Calculated properties

Formula & Case & Functional & Remark & d$_{min}$(N_molecule–Hf_surface) [angstrom] & d$_{min}$(H_molecule–F_surface) [angstrom] & Largest N-C bond stretch on adsorption [%] & Total Bader charge of the adsorbed molecule [e] \\
\hline
a-HfO$_2$ surface covered with fluorine at 6.7 atoms/nm² & aniline adsorbed, surface cell area 1.19 nm² & r2SCAN+rVV10 & includes a rearrangement of the surface; one patch of a glass that a learned potential made; the slab has a lower form & 2.37 & 1.97 & 4 & 0.12 \\